HfGeSi4N8 [R3m] | r2SCAN+rVV10 | reciprocal of the direction-averaged inverse hole effective mass: 0.643 mₑ
2H-MoTe2 [P63/mmc], sheet, 1 layer | PBEsol | reciprocal of the direction-averaged inverse hole effective mass: 0.693 mₑ
Sn2BiSb3Te8 [Pm], sheet, 2 layers | rev-vdW-DF2 | reciprocal of the direction-averaged inverse hole effective mass: 0.371 mₑ
MgInPO₅ [No. 14] | PBEsol (remark: doubtful) | reciprocal of the direction-averaged inverse hole effective mass: 4.118 mₑ
InAlO₃ [No. 12] | PBE+D3(BJ) (remark: doubtful) | reciprocal of the direction-averaged inverse hole effective mass: 3.951 mₑ
HfTiN₂Cl₂ [No. 25] | GLLB-SC (remark: doubtful) | reciprocal of the direction-averaged inverse hole effective mass: 0.539 mₑ
CuAg₃Br₄ [No. 215] | AM05 | reciprocal of the direction-averaged inverse hole effective mass: 0.717 mₑ | GH: 4.05 GPa | Young's modulus (Voigt–Reuss–Hill average): 11.68 GPa | highest Γ-point phonon frequency of the simulation cell: 153.3 1/cm | mixing energy relative to AgBr and CuBr in the F-43m structure: 3.834 meV atom⁻¹ | νH: 0.443
Sc₂InGaAl₂N₆ [No. 5] | PBEsol | reciprocal of the direction-averaged inverse hole effective mass: 0.546 mₑ | mixing energy relative to ScInAlN₃ and ScGaAlN₃ in the Imm2 structure: 8.212 meV atom⁻¹